Computed values

## lithium calcium orthosilicate (I-42m), (100) surface, film 12.6 angstroms in thickness
HSE06@PBE results
ionization energy: 8.21 eV

## AlGaN2, (11-20) slab, thickness of about 8 Å, with substitution of the outermost Ga by Sc
r²SCAN results
ionization energy: 4.48 eV